First-principles data

Formula & System & Method & Remark & Result \\
\hline
bare Ru(0001) & dicarbonyl(cyclopentadienyl)(ethyl)ruthenium adsorbed on a full inhibitor layer of (dimethylamino)trimethylsilane (bound by SiMe3(NMe2) → SiC5H14N* + ½ H2; 1.9 per nm²), less one molecule per cell,, 1.57 nm² cell & r2SCAN+rVV10 & not checked against measurements & E$_{ads}$ of the molecule (negative = bound) -3.27 eV \\
acetic acid adsorbed on fluorinated rutile TiO2(110), with 5.2 terminal F and 5.2 bridging F per nm² & not dissociated, surface concentration 0.87E14 cm-2 & RPBE-D3//r2SCAN+rVV10 & not checked against measurements; depends on the slab's thickness; the surface is metastable, as it has a lower form & E$_{ads}$ (negative for stable adsorption) -0.10 eV \\